Computed values

PET-OMAD-S (machine-learned potential) gives ordered Ga₀.₆Al₀.₄P₀.₂Sb₀.₈ (Imm2) an atomic volume of 26.8 Å^3/atom. PET-OMAD-S (machine-learned potential) gives ordered W₀.₅Mo₀.₅O₃ (Fm3̄m) (+2.4% (001) biaxial strain) a strain energy of 28.05 meV/atom and an average in-plane stress (tensile positive) of 12.86 GPa. HSE06@PBE gives Ga₂Al₂SnO₈ (C2/m) (+2% (001) biaxial strain) a calculated bandgap energy of 4.32 eV. GFN1-xTB (tight binding) predicts that spinel CdGa2O4 (Fd-3m) (-1% uniaxial strain along [110]) has a strain energy of 0.302 meV/atom and a longitudinal stress in uniaxial tension (+) or compression (−) of -0.814 GPa. DFT-PBEsol predicts that SrTi₂SnS₆ (P4/mmm) has a calculated bandgap energy of 0.00 eV. LAK predicts that ordered Ta₀.₅Nb₀.₅P (Imm2) (+3% [010]/[001] shear strain) has a strain energy of 4.656 meV/atom and a shear stress σ_s of 3.185 GPa. MACE-MPA-0 (machine-learned potential) predicts that CsLuTi2O6 (P4/mmm) (remark: without LO-TO splitting) has a highest optical phonon frequency at Γ of 801 cm-1. PET-OMat-S+D3(BJ) (machine-learned potential) gives Al₂Ge₄O₁₁ (P1̄) (ε_[010] = -0.5%, uniaxial) an atomic volume of 13.9 Å^3/atom.